crystal, space group, system, functional, remark, result
Sn3SSeTe, "Cm, #8", -, PET-OMAD-S (machine-learned potential), -, Hill shear modulus 17.07 GPa; modulus of elasticity (Hill average) 44.00 GPa; polycrystalline Poisson's ratio ν (Hill average) 0.289; v_L (polycrystal) 3.097 km/s; transverse acoustic velocity v_T in polycrystalline form 1.688 km/s; elastic Debye temperature θ_D 185.8 K
PbSnSeTe, "R3m, #160", -, DFT (PBEsol), -, lowest optical phonon frequency at Γ (imaginary shown as negative) 41.45 cm-1
Sc2Y2AlN5, R3m, -, DFT (PBEsol), -, lattice parameter a 3.232 Å; c-axis length 39.28 Å; density 5.114 g cm⁻³; nearest-neighbor distance averaged over all atoms 2.252 Å; shortest N–X distance (X in the first shell) 2.166 Å; first-shell N bond distance (max.) 2.363 Å
CsFe4O5F, "C2/m, #12", -, PBE+U, -, maximum spin magnetic moment on a single atom 4.150 μ_B
BaSnHf2O6, P4/mmm, at 5 GPa, revPBE, doubtful, average electron effective mass 0.85 m0
GeSi4, Cm, -1% biaxial strain in the (100) plane, Tersoff (force field), -, volume per atom 20.2 Å^3/atom
FePt2Ni, "P4/mmm, #123", +2% axial strain in the [001] direction, DFT (PBE), -, theoretical band-gap energy 0.00 eV
Li2TaNbO6, R3, +3.38% shear strain between [11-20] and [0001], DFT (PBEsol), -, E_strain 2.935 meV atom⁻¹; shear stress 2.663 GPa
BaSr2MgGe2O8, "P-3m1, #164", -, PBE+D3(BJ), -, "theoretical direct gap E_g,dir 3.662 eV"
ordered GaP0.8As0.2, "R3m, #160", -, PET-OMat-S (machine-learned potential), without LO-TO splitting, top zone-centre optical mode 369 cm-1
ordered MoSe1.25Te0.75, "Pm, #6", -, DFT-LDA, doubtful, average electron effective mass 0.74 m0
ordered GaSe0.75S0.25, "P-6m2, #187", -, GLLB-SC, -, orientationally averaged effective hole mass (harmonic average) 0.324 m0
BaCeNCl3, "Ima2, #46", "(001) biaxial strain, ε = +2.4%", DFT (PBE), -, volume per atom 27.8 Å^3/atom
SrPBr, "I4mm, #107", -, DFT (PBEsol), -, DOS near E_F (about ±0.2 eV) 0.186 states/eV per atom; ⟨v_F⟩ 2.612 10⁵ m/s
Cs2SrV4O12, P4/mmm, -1.5% uniaxial strain along [001], GLLB-SC, -, average electron effective mass 3.20 m0
V2OTeI2, "Pmm2, #25", -, DFT (r2SCAN), -, DOS near E_F (about ±0.2 eV) 0.912 states/eV per atom